Simulation summary

Crystal	Functional	Remark	Minimum energy thermochemically required for the reaction at 0 K [eV]
gas-phase dissociative electron attachment e⁻ + InMe2(nBu) → InMe2⁻ + nBu	ωB97M-V//ωB97X-D3(BJ)	not checked against measurements	1.35
appearance of Cl⁺ from gaseous SnCl$_{2}$(NH$_{2}$)$_{2}$ under electron impact (co-products: SnCl(NH$_{2}$)$_{2}$ + 2 e⁻)	CCSD(T)//ωB97X-D3(BJ)	not checked against measurements	16.72